Formula	Space group	Method	Elastic shear modulus [GPa]	Modulus of elasticity [GPa]	measured
GaAsSe	P3m1	r2SCAN	14	34	-
sphalerite-type CdTe	-	r2SCAN+rVV10	14	37	shear modulus = 14.2 GPa, Young's modulus = 37 GPa (zincblende)
Nb12Sb7Te21	R3m	r2SCAN+rVV10	70	170	-
TcNb7Cu2O20F	Cm	r2SCAN	76	203	-
Al3CoNb2	P4332	r2SCAN	124	301	-
MnN	Cm	r2SCAN	120	296	-
ordered Hg0.25Zn0.75S	Pmn21	r2SCAN	29	76	-
Be3ZnTe4	R3m	r2SCAN+rVV10	37	91	-